DFT results

Compound & Functional & Remark & Segregation energy from the Mo lattice interior, most stable bulk site as reference (negative = stable segregation) [eV] \\
\hline
C diffusion along the Σ11 (332)[1-10] symmetric tilt grain boundary in bcc Mo & r2SCAN & this method missed its lab check & -2.14 \\